Calculated properties

Compound	Case	Method	Remark	Relative energy with respect to the ferroelectric Pca2_1 film [meV per formula unit]
HfO2 (polar orthorhombic Pca2₁) doped with Lu on 6.25% of the cation sublattice and charge-balanced by vacancies on 1.56% of O sites	coherent with the (111) plane of the polar phase at -2% biaxial strain, in its own most stable orientation, one SQS supercell (Hf30Lu2O63)	r2SCAN+rVV10	not checked against measurements	-0.7
polar orthorhombic (Pca21) Hf0.5Zr0.5O2 with Ca on 6.25% of the cation sites and compensating vacancies on 3.12% of the O sites	clamped to the polar phase's (111) plane at +2% biaxial strain, in its own lowest orientation, one quasi-random Hf15Zr15Ca2O62 cell	r2SCAN	not checked against measurements	0.0
monoclinic (P21/c) Hf0.5Zr0.5O2 with Ba on 3.12% of the cation sites and compensating vacancies on 1.56% of the O sites	clamped to the polar phase's (111) plane at +3% biaxial strain, in its own lowest orientation, one quasi-random Zr16Hf15BaO63 cell	r2SCAN+rVV10	not checked against measurements	-42.2
ZrO2 (polar orthorhombic Pca2₁) doped with Zn on 3.12% of the cation sublattice and charge-balanced by vacancies on 1.56% of O sites	coherent with the (111) plane of the polar phase at 0% biaxial strain, in its own most stable orientation, one SQS supercell (Zr31ZnO63)	r2SCAN	not checked against measurements	0.0
neodymium-doped o-HfO2 (Pbcn), dopant content 6.25% of cation sites, compensating oxygen-vacancy content 1.56% of oxygen sites	coherent with the (001) plane of the polar phase at -2% biaxial strain, in its own most stable orientation, one SQS supercell (Hf30Nd2O63)	r2SCAN+rVV10	not checked against measurements	48.3
HfO2 (polar orthorhombic Pca2₁) doped with Mg on 6.25% of the cation sublattice and charge-balanced by vacancies on 3.12% of O sites	coherent with the (001) plane of the polar phase at -2% biaxial strain, in its own most stable orientation, one SQS supercell (Hf30Mg2O62)	PBEsol	not checked against measurements	-25.2
monoclinic P21/c HfO2 with 12.5% cation-site Sc doping and 3.12% of O sites vacant for charge compensation	coherent with the (001) plane of the polar phase at 0% biaxial strain, in its own most stable orientation, one SQS supercell (Hf28Sc4O62)	r2SCAN	not checked against measurements	-48.6
antipolar orthorhombic Pbca ZrO2 with a gallium cation fraction of 6.25% and a compensating oxygen-vacancy concentration of 1.56% of O sites	coherent with the (111) plane of the polar phase at 0% biaxial strain, in its own most stable orientation, one SQS supercell (Zr30Ga2O63)	r2SCAN+rVV10	not checked against measurements	3.5
tetragonal (P42/nmc) phase of ZrO2 doped with Al on 12.5% of cation sites, with 3.12% of the O sites vacant for charge compensation	coherent with the (111) plane of the polar phase at 0% biaxial strain, in its own most stable orientation, one SQS supercell (Zr28Al4O62)	r2SCAN+rVV10	this method missed its lab check; the polar phase is strongly distorted; the tetragonal cell is distorted, and is tetragonal only on average	-33.1
HfO2 (polar orthorhombic Pca2₁) doped with Ba on 6.25% of the cation sublattice and charge-balanced by vacancies on 3.12% of O sites	coherent with the (001) plane of the polar phase at +2% biaxial strain, in its own most stable orientation, one SQS supercell (Hf30Ba2O62)	HSE06 on r2SCAN+rVV10 geometries	not checked against measurements	-11.2
antipolar Pbca phase of Hf0.5Zr0.5O2 with 3.12% of anion sites occupied by N and 1.56% of O sites left vacant for charge compensation	coherent with the (111) plane of the polar phase at -2% biaxial strain, in its own most stable orientation, one SQS supercell (Hf16Zr16O61N2)	HSE06 on r2SCAN+rVV10 geometries	not checked against measurements	-10.6
Hf0.5Zr0.5O2 (polar orthorhombic Pca2₁) doped with Sr on 6.25% of the cation sublattice and charge-balanced by vacancies on 3.12% of O sites	coherent with the (001) plane of the polar phase at -2% biaxial strain, in its own most stable orientation, one SQS supercell (Hf15Zr15Sr2O62)	r2SCAN	not checked against measurements	-23.1
polar orthorhombic (Pca21) HfO2 with Gd on 6.25% of the cation sites and compensating vacancies on 1.56% of the O sites	clamped to the polar phase's (111) plane at +3% biaxial strain, in its own lowest orientation, one quasi-random Hf30Gd2O63 cell	LDA	not checked against measurements	0.0
monoclinic (P21/c) HfO2 with Al on 6.25% of the cation sites and Ta on 6.25% of the cation sites	clamped to the polar phase's (001) plane at -2% biaxial strain, in its own lowest orientation, one quasi-random Hf28Al2Ta2O64 cell	PBEsol	not checked against measurements	-54.8
monoclinic P21/c ZrO2 with 6.25% cation-site La doping and 1.56% of O sites vacant for charge compensation	coherent with the (111) plane of the polar phase at +1% biaxial strain, in its own most stable orientation, one SQS supercell (Zr30La2O63)	PBEsol	not checked against measurements	23.1
antipolar orthorhombic (Pbca) ZrO2 with uncompensated vacancies on 1.56% of the O sites	clamped to the polar phase's (001) plane at +2% biaxial strain, in its own lowest orientation, Zr32O63 cell	PBEsol	not checked against measurements	-17.0
m-phase Hf0.5Zr0.5O2 (P21/c), uncompensated V_O site fraction 1.56%	coherent with the (001) plane of the polar phase at +2% biaxial strain, in its own most stable orientation, one SQS supercell (Hf16Zr16O63)	LDA	not checked against measurements	-68.7
tetragonal (P42/nmc) phase of HfO2 doped with Y on 6.25% of cation sites, with 1.56% of the O sites vacant for charge compensation	coherent with the (001) plane of the polar phase at -1% biaxial strain, in its own most stable orientation, one SQS supercell (Hf30Y2O63)	r2SCAN+rVV10	this method missed its lab check	43.1
Ce-doped antipolar orthorhombic Pbca ZrO2 with 12.5% of the cation sites occupied by Ce	coherent with the (001) plane of the polar phase at +2% biaxial strain, in its own most stable orientation, one SQS supercell (Zr28Ce4O64)	r2SCAN+rVV10	not checked against measurements	-9.4
antipolar orthorhombic Pbca ZrO2 with an yttrium cation fraction of 12.5% and a compensating oxygen-vacancy concentration of 3.12% of O sites	coherent with the (001) plane of the polar phase at -2% biaxial strain, in its own most stable orientation, one SQS supercell (Zr28Y4O62)	HSE06 on r2SCAN+rVV10 geometries	not checked against measurements; a more distorted form of the stress-free polar phase is lower	-41.9
monoclinic P21/c HfO2 with 6.25% cation-site La doping and 1.56% of O sites vacant for charge compensation	coherent with the (001) plane of the polar phase at +3% biaxial strain, in its own most stable orientation, one SQS supercell (Hf30La2O63)	LDA	not checked against measurements	-83.3
polar Pca2₁ ZrO2 with anion-site N at 3.12% and charge-compensating O vacancies at 1.56% of the O sites	lattice-matched to the (111) plane of the polar phase at +2% biaxial strain, in its own lowest-energy orientation, Zr32O61N2 supercell	r2SCAN	not checked against measurements	0.0
HfO2 (polar orthorhombic Pca2₁) doped with Sr on 6.25% of the cation sublattice and charge-balanced by vacancies on 3.12% of O sites	coherent with the (001) plane of the polar phase at 0% biaxial strain, in its own most stable orientation, one SQS supercell (Hf30Sr2O62)	HSE06 on r2SCAN+rVV10 geometries	not checked against measurements	0.0